Computed values

| formula | symmetry | functional | result | observed |
|---|---|---|---|---|
| lanthanum niobate (LaNbO<sub>4</sub>) | I4<sub>1</sub>/a | r²SCAN | crystal density 5.79 g/cm³; decomposition energy (negative if stable) -82 meV per atom; energy of cohesion 7.03 eV per atom | LaNbO4 (monoclinic, C2/c): density 5.906 g/cm³ (powder, X-ray density, XRD unit cell) |
| Zr<sub>2</sub>TiO<sub>6</sub> | Pbcn | r²SCAN | crystal density 5.51 g/cm³; decomposition energy (negative if stable) 16 meV per atom | - |
| Ti<sub>3</sub>MoC<sub>4</sub> | Cmmm | r²SCAN | crystal density 5.90 g/cm³; decomposition energy (negative if stable) 48 meV per atom; energy of cohesion 7.04 eV per atom; electronic DOS g(E<sub>F</sub>) 0.36 per eV per atom | - |
| Cu<sub>2</sub>VTe<sub>2</sub> | R-3m | r²SCAN+rVV10 | crystal density 7.11 g/cm³; decomposition energy (negative if stable) 71 meV per atom; energy of cohesion 3.90 eV per atom | - |